Calculated properties

compound, case, method, remark, result
"thermal ALD of ZrSi2 on Si-terminated ZrSi2(021) (axes c < a < b) from Zr(N(CH3)2)3Cp, then Si3H8", "doses: 10 Pa for 2 s then 100 Pa for 10 s, with 5 s purges", a mean-field microkinetic model on r2SCAN+rVV10//rev-vdW-DF2 (worse than guessing on published processes), "this model missed its lab check; the model has no sink for the precursor's carbon, so any that stays limits growth; no growth of ZrSi2, with solid SiC favoured; that may be false, as this functional puts deposition too far uphill", net Si growth per cycle (200 °C) 0.00 atoms/nm²; net Zr growth per cycle (200 °C) 0.00 atoms/nm²; net Si growth per cycle (300 °C) 0.00 atoms/nm²; net Zr growth per cycle (300 °C) 0.00 atoms/nm²; net Si growth per cycle (400 °C) 0.00 atoms/nm²; net Zr growth per cycle (400 °C) 0.00 atoms/nm²
"TiSi thermal ALD on TiSi(210), Si-terminated (axes b < c < a), Ti(N(CH3)2)4 dose followed by Si2H6 dose", "doses: 10 Pa for 2 s then 100 Pa for 10 s, with 5 s purges", a mean-field microkinetic model on rev-vdW-DF2 (worse than guessing on published processes), "this model missed its lab check; growth from the precursor alone may be false; the model has no sink for the precursor's carbon, so any that stays limits growth; saturation is unsure, as dense layers rebuild the surface; no growth of TiSi, with solid C favoured; that may be false, as this functional puts deposition too far uphill", net Si growth per cycle (100 °C) 0.00 atoms/nm²; net Ti growth per cycle (100 °C) 0.00 atoms/nm²; net Si growth per cycle (400 °C) 0.00 atoms/nm²; net Ti growth per cycle (400 °C) 0.00 atoms/nm²
"thermal ALD of TiSi2 on Si/Ti-terminated C54-TiSi2(131) (axes a < b < c) from Ti(N(CH3)2)4, then SiCl4, then H2", "doses: 10 Pa for 2 s then 100 Pa for 10 s then 100 Pa for 10 s, with 5 s purges", a mean-field microkinetic model on optB88-vdW//rev-vdW-DF2 (worse than guessing on published processes), "this model missed its lab check; the model has no sink for the precursor's carbon, so any that stays limits growth; saturation is unsure, as dense layers rebuild the surface; no growth of TiSi2, with solid TiN favoured; that may be false, as this functional puts deposition too far uphill; not yet steady", net Si growth per cycle (300 °C) 0.00 atoms/nm²; net Ti growth per cycle (300 °C) 0.012 atoms/nm²